| Crystal | Space group | System | Theory | Remark | Result |
|---|---|---|---|---|---|
| MoWO₆ | P4mm | vanadium dopant on a W site, 1/4 substitution | r2SCAN | - | calculated width of the largest electronic gap close to EF 0.514 eV; calculated gap between the highest occupied and lowest unoccupied levels 0.000 eV |
| Cr₂Rh | Fd3̄m | Ni_Cr defect, 1/16 substitution | r2SCAN+rVV10 | - | electronic DOS in a window of about ±0.4 eV centered on the Fermi energy 0.851 states/eV per atom |
| K4HClBr2 | P2/m | - | PET-OMat-S (machine-learned potential) | - | V/N 33 Å^3/atom |
| Hg₃ZnSe₂Te₂ | R3m | neutral Hg_Se defect (next to 1 Hg and 3 Zn), 32-atom supercell | HSE06 | - | calculated width of the largest electronic gap close to EF 0.203 eV; calculated gap between the highest occupied and lowest unoccupied levels 0.203 eV |
| Mn₂Fe₂PdNi₃ | P4/mmm | - | PBEsol | without LO-TO splitting | maximum zone-center phonon frequency (no LO-TO splitting) 279 1/cm |
| ScIrBi | F4̄3m | - | r2SCAN | - | V/N 22 Å^3/atom |
| Ti₅FeN₆ | C2/m | neutral Fe_Ti defect (site 3 of 3), 36-atom supercell | r2SCAN+rVV10 | not the ground state | electronic DOS in a window of about ±0.4 eV centered on the Fermi energy 0.386 states/eV per atom; spin polarization around the Fermi energy -20.13 %; total magnetization of the cell 15.52 Bohr magnetons; maximum site-projected spin moment 3.429 Bohr magnetons |
| AuAg5Zn6 | C2/m | - | PET-MAD-S 1.6 (machine-learned potential) | doubtful | Voigt–Reuss–Hill shear modulus 21.43 GPa; modulus of elasticity (Hill average) 59.68 GPa; Poisson's ratio (Voigt–Reuss–Hill average) 0.393; aggregate compressional wave velocity VP 3.479 km/s; polycrystalline transverse sound velocity 1.462 km/s; Debye temperature derived from elastic moduli 197.1 K |